First-principles data

We ran r2SCAN+rVV10 on PtBa2Si2O7 (space group No. 113) and found that its net moment is 0.0 μB per atom. When the (11-21) face of Pd3Hf5 (space group No. 193) is calculated with r2SCAN, the surface energy is 1.8 J/m². We ran r2SCAN on Sn5Al3Be3Ir5Os3Ta8 (space group No. 160) and found that its density is 13.11 g/cm³, its energy above competing phases is 164 meV/atom and its cohesive energy is 6.44 eV/atom. We ran RPBE against the same mixture relaxed again on SnMg2Te4 (space group No. 82) (compare: mixture) and found that its energy in RPBE above the mixture of its competing phases is 26 meV per atom.